r2SCAN+SOC gives n-type carriers in BaP2O6 [P212121] a maximum power factor divided by relaxation time at 300 K of 2.9 ×10¹⁰ W/(m K² s), a maximum power factor divided by relaxation time at 600 K of 8.2 ×10¹⁰ W/(m K² s) and a maximum power factor divided by relaxation time at 900 K of 14 ×10¹⁰ W/(m K² s).

HSE06+SOC gives n-type carriers in AgZnPS4 [Pna21] a maximum power factor divided by relaxation time at 300 K of 11 ×10¹⁰ W/(m K² s), a maximum power factor divided by relaxation time at 600 K of 27 ×10¹⁰ W/(m K² s) and a maximum power factor divided by relaxation time at 900 K of 35 ×10¹⁰ W/(m K² s).

HSE06+SOC gives hole transport in AgNO2 [Imm2] a maximum power factor divided by relaxation time at 300 K of 16 ×10¹⁰ W/(m K² s), a maximum power factor divided by relaxation time at 600 K of 46 ×10¹⁰ W/(m K² s) and a maximum power factor divided by relaxation time at 900 K of 72 ×10¹⁰ W/(m K² s).

r2SCAN+SOC predicts that holes in Ag3SeO3F3 [R3] (remark: The undoped crystal's own electrons and holes change the coefficient by 10 μV/K or more up to 10²¹ per cm³ at 300 K, up to 10²¹ at 600 K and up to 10²¹ at 900 K, and the second set's often at heavier doping and lower temperature too. Those values, of which some even have their sign reversed, hang on the overlap, and on giving electrons and holes the same relaxation time. r2SCAN can close a real gap. HSE06 gives these bands a gap of 0.95 eV; The holes are so heavy that they may hop rather than move in bands, which the calculation assumes) has a maximum power factor divided by relaxation time at 300 K of 5.9 ×10¹⁰ W/(m K² s) and a maximum power factor divided by relaxation time at 600 K of 0.42 ×10¹⁰ W/(m K² s).